Compound & Case & Functional & Remark & Energy of the oxygen vacancy filling reaction with half a molecule of Cl₂ (defect charge 0 unfilled and +1 filled, Fermi level at the conduction band minimum, negative if favoured) [eV] & Energy of the oxygen vacancy filling reaction with half a molecule of Cl₂ (defect charge +2 unfilled and +1 filled, Fermi level at the conduction band minimum, negative if favoured) [eV] \\
\hline
Cl-for-O substitution in amorphous In-Ga oxide with 1 In to every 5 Ga & O site, originally CN = 3 with r(O–Ga) = 1.87, 1.91, 1.92 Å & DD-PBE0 & a learned potential made the glass; not checked against measurements; one site in one model; includes a lasting rearrangement of the glass & -1.29 & -1.93 \\